Simulation summary

According to MACE-MPA-0 (machine-learned potential), substitutional Ge on the N site (Ge_N) (site 1 of 6) in Ga5AlN6 (space group P3m1) (1 of 24 replaced) has a substitutional energy of 5.08 eV.
According to PET-OMat-S (machine-learned potential), substitutional Sb on the Sn site (Sb_Sn) in ordered Sn0.125Si0.875 (space group R3) (1 of 4 replaced) has a substitutional energy of 0.13 eV.
According to rev-vdW-DF2, substitutional Br on the Se site (Br_Se) (next to 3 Nb) in VNbSe2S2 (space group P3m1) (1 of 8 replaced) has a substitutional energy of -0.27 eV.
According to PBE+D3(BJ), Br substituting for Se (next to 2 Mo and 1 W) in WMoS3Se (space group Pm) (1 in 4) has a substitutional energy of 1.06 eV.
At the LDA level, substitutional Ti on the Ta site (Ti_Ta) in TaNb3CN3 (space group P4mm) (1 of 4 replaced) shows a substitutional energy of -1.56 eV.
At the PET-OMat-S (machine-learned potential) level, Bi substituting for Nb in NbWS3Se (space group P3m1) (1 in 4) (remark: doubtful: it includes the strain energy of another functional's geometry) shows a substitutional energy of 4.83 eV.
At the rVV10 level, F substituting for O (site 2 of 3) in MoO3-II (space group P21/m) (1 in 24) shows a substitutional energy of -0.49 eV.
At the PBE level, substitutional Cd on the Ga site (Cd_Ga) (6-fold site) in GaAlGeO5 (space group Pc) (1 of 4 replaced) shows a substitutional energy of 3.68 eV.
At the r2SCAN level, substitutional Zr on the Ti site (Zr_Ti) in TiVSi4 (space group C2) (1 of 6 replaced) shows a substitutional energy of 0.15 eV.
According to MACE-MPA-0 (machine-learned potential), substitutional N on the S site (N_S) in GeSnSTe (space group R3m) (1 of 7 replaced) has a substitutional energy of 2.43 eV.
At the SevenNet-l3i5 (machine-learned potential) level, substitutional P on the Te site (P_Te) in rock salt PbTe (1 of 16 replaced) shows a substitutional energy of 1.08 eV.
At the PBEsol level, substitutional Ge on the Sb site (Ge_Sb) in CsRbAgSbCl6 (space group F-43m) (1 of 4 replaced) (remark: doubtful) shows a substitutional energy of 0.14 eV.
At the PBE level, Sn substituting for In in InAlN2 (space group I-42d) (1 in 8) shows a substitutional energy of 0.93 eV.
At the AM05 level, substitutional Zn on the Ge site (Zn_Ge) in cubic CoGe (1 of 16 replaced) (remark: doubtful: it includes the strain energy of another functional's geometry) shows a substitutional energy of 0.52 eV.
According to PBE+D3(BJ), substitutional Pb on the Bi site (Pb_Bi) (next to 1 Se and 5 Te) in BiSbSeTe2 (space group P1) (1 of 6 replaced) has a substitutional energy of 0.10 eV.
According to PBE, substitutional Ge on the Sb site (Ge_Sb) (next to 4 Bi, 2 Sb and 6 Yb) in YbBiSb (space group Amm2) (1 of 12 replaced) has a substitutional energy of 0.37 eV.
According to PBEsol, substitutional O on the B site (O_B) in ThB2C (space group R-3m) (1 of 12 replaced) has a substitutional energy of -0.06 eV.
At the r²SCAN+D3(BJ)-ATM level, substitutional Ta on the Nb site (Ta_Nb) (site 2 of 2) in NbSiC2 (space group P3m1) (1 of 8 replaced) shows a substitutional energy of -0.17 eV.
According to LDA, substitutional In on the Si site (In_Si) (site 8 of 12) in ordered Ge0.25Si0.75 (space group P3m1) (1 of 48 replaced) (remark: doubtful: it includes the strain energy of another functional's geometry) has a substitutional energy of 1.10 eV.
According to PBE, Ga substituting for Si in Zn3Si2GeN6 (space group P31m) (1 in 6) has a substitutional energy of 1.10 eV.
According to PBE+D3, substitutional Hg on the Al site (Hg_Al) (site 1 of 2) in Ga2AlSb3 (space group P3m1) (1 of 6 replaced) (remark: doubtful: it includes the strain energy of another functional's geometry) has a substitutional energy of 0.76 eV.
At the MACE-MPA-0 (machine-learned potential) level, Sn substituting for In in ScInAlN3 (space group P3m1) (1 in 4) shows a substitutional energy of 0.68 eV.
According to PBE+D3(BJ), substitutional Bi on the Se site (Bi_Se) (next to 3 Mo) in TaMoS2Se2 (space group P3m1) (1 of 8 replaced) has a substitutional energy of 1.82 eV.
At the PBEsol level, substitutional Bi on the Te site (Bi_Te) in Li2Cu2SeTe (space group P4mm) (1 of 4 replaced) shows a substitutional energy of 1.20 eV.